Calculated properties

Calculations on an O atom (bonded to 2 In and 1 Ga; 2.76 Å from the defect) at an O vacancy holding one H (charge -1; as H on metal; the missing O was bonded to 1 In, 1 Ga and 1 Zn; nearest metals In at 2.0 Å, Zn at 2.0 Å, Ga at 2.0 Å, Ga at 3.0 Å and Zn at 3.7 Å) in amorphous InGaZnO4 of low density (4.75 g/cm³) with r²SCAN (remark: not checked against measurements; a learned potential made the glass; it may ionize in a larger cell; metals trap two of the electrons, and in HSE06 such forms are almost never as stable as charge +1; without the cell's charged background, about 0.2 eV higher per unit of positive charge; with the core hole its sign may differ) yield an O 1s XPS binding energy shift (initial-state approximation) referenced to the mean of all O sites in the defect-free film of -0.42 eV and an O 1s BE shift (initial state only, same atom, defective minus pristine) of -0.26 eV.
With r²SCAN, we obtain for an O atom (bonded to 2 In and 1 Ga; to 3 In and 1 Ga without the defect; 3.76 Å from the defect) at interstitial H (charge +1; as a hydroxyl; nearest metals Ga at 2.4 Å, In at 2.7 Å, Ga at 2.8 Å, In at 2.9 Å and In at 3.1 Å) in amorphous indium gallium oxide with an atomic In:Ga ratio of 1:1 (remark: not checked against measurements; a learned potential made the glass; includes a lasting rearrangement of the glass; without the cell's charged background, about 0.2 eV higher per unit of positive charge; with the core hole its sign may differ) an O 1s XPS binding energy shift (initial-state approximation) referenced to the mean of all O sites in the defect-free film of 0.31 eV and an O 1s BE shift (initial state only, same atom, defective minus pristine) of -0.14 eV.
Calculations on an O atom (bonded to 4 Ga; to 3 Ga without the defect; 2.80 Å from the defect) at interstitial H (charge +1; as a hydroxyl; nearest metals Ga at 2.4 Å, Ga at 2.5 Å, Ga at 2.5 Å, Ga at 2.7 Å and Ga at 2.8 Å) in glassy Ga2O3 with r²SCAN (remark: not checked against measurements; a learned potential made the glass; without the cell's charged background, about 0.2 eV higher per unit of positive charge; with the core hole its sign may differ) yield an O 1s XPS binding energy shift (initial-state approximation) referenced to the mean of all O sites in the defect-free film of -0.12 eV and an O 1s BE shift (initial state only, same atom, defective minus pristine) of 0.13 eV.
Calculations on an O atom (bonded to 1 In and 2 Zn; 3.84 Å from the defect) at interstitial H (charge -1; as a hydroxyl; nearest metals Zn at 2.5 Å, Zn at 2.6 Å, Zn at 2.7 Å, In at 2.8 Å and Zn at 3.0 Å) in amorphous In-Zn oxide (In:Zn = 1:1) with r²SCAN (remark: not checked against measurements; a learned potential made the glass; it may ionize in a larger cell; metals trap two of the electrons, and in HSE06 such forms are almost never as stable as charge +1; includes a lasting rearrangement of the glass; without the cell's charged background, about 0.2 eV higher per unit of positive charge; with the core hole its sign may differ) yield an O 1s XPS binding energy shift (initial-state approximation) referenced to the mean of all O sites in the defect-free film of -0.67 eV and an O 1s BE shift (initial state only, same atom, defective minus pristine) of -0.14 eV.
With r²SCAN, we obtain for an O atom (bonded to 3 In and 1 Zn; 3.29 Å from the defect) at an O vacancy holding one H (charge +1; as H on metal; the missing O was bonded to 3 In and 1 Ga; nearest metals Ga at 1.7 Å, In at 2.3 Å, In at 2.6 Å, In at 2.7 Å and In at 3.3 Å) in a-In–Ga–Zn–O with cation ratio In:Ga:Zn = 3:1:1 (remark: not checked against measurements; a learned potential made the glass; without the cell's charged background, about 0.2 eV higher per unit of positive charge; with the core hole its sign may differ) an O 1s XPS binding energy shift (initial-state approximation) referenced to the mean of all O sites in the defect-free film of -0.23 eV and an O 1s BE shift (initial state only, same atom, defective minus pristine) of 0.09 eV.